First-principles data

When BaYO₂Cl in P4mm is calculated with HSE06+BSE, the exciton binding energy (lowest direct state) is 0.703 eV and the refractive index n at 589 nm with electron-hole interaction is 1.995.